{"compound": "clean ruthenium (0001) surface", "system": "reaction [C2H5O]* + HfCl4 → Cl* + [C2H5O]HfCl3 at a full inhibitor layer of ethanol (bound by EtOH → C2H5O* + ½ H2; 5.7 per nm²), at a gas pressure of 10 Pa, in a 1.57 nm² simulation cell", "method": "transition-state theory on rev-vdW-DF2//r2SCAN+rVV10", "remark": "not checked against measurements; a lower path may exist; from a constrained structure, not a true saddle; the top may be a constrained point on the way into the layer; with estimated vibrations", "log10 of the rate constant from the adsorbed state in s⁻¹ at 250 °C": 10.5}
{"compound": "clean copper (111) surface", "system": "reaction Ru(EtCp)2 → Ru(EtCp)* + EtCp* (Ru(EtCp)2 = bis(ethylcyclopentadienyl)ruthenium) at a full inhibitor layer of acetic acid (bound by AcOH → C2H3O2* + ½ H2; 6.7 per nm²), less one molecule per cell,, at a gas pressure of 10 Pa, in a 1.48 nm² simulation cell", "method": "transition-state theory on optB88-vdW//r2SCAN+rVV10", "remark": "not checked against measurements; an unconfirmed saddle; the inhibitors move aside, over an unknown barrier; with estimated vibrations", "log10 of the rate constant from the adsorbed state in s⁻¹ at 250 °C": -19.0}